## Ge1 N4 Si2 in Imma, orthorhombic, C at the N position (next to 1 Ge and 3 Si), substitution level 1/16
DFT-r2SCAN results
net spin moment of the cell: 1 μB
largest spin moment on one atom: 0.335 μB

## O3-potassium chromium disulfide, neutral S self-interstitial, 28-atom supercell
SCAN results
net spin moment of the cell: 21 μB
largest spin moment on one atom: 3.032 μB

## Ba2SnTiO6 in Amm2, neutral Ba vacancy, 30-atom cell
DFT-r2SCAN results
net spin moment of the cell: 2 μB
largest spin moment on one atom: 0.185 μB

## In4AlP3As2 in Cm, neutral In-on-As antisite (site 2 of 2), 30-atom cell
DFT-PBE results
remark: doubtful: the moment doesn't fit the electron count, so bands are partly filled on this k-mesh
net spin moment of the cell: 0.667 μB
largest spin moment on one atom: 0.099 μB

## K3NbO8 in I-42m, neutral K vacancy (12-fold site), 24-atom cell
DFT-PBEsol results
net spin moment of the cell: 1 μB
largest spin moment on one atom: 0.080 μB

## ordered GeSe0.75S0.25, Sb at the S position in a sheet, substitution level 1/4
DFT-PBE results
remark: doubtful
net spin moment of the cell: 0.500 μB
largest spin moment on one atom: 0.051 μB

## beta-Ge3N4 in P63/m, neutral N interstitial, 28-atom cell
DFT-PBE results
net spin moment of the cell: 1 μB
largest spin moment on one atom: 0.466 μB

## SnSi7 in R3m, In substituting for Sn, 1 in 4
SCAN results
remark: doubtful: the moment doesn't fit the electron count, so bands are partly filled on this k-mesh
net spin moment of the cell: 0.556 μB
largest spin moment on one atom: 0.050 μB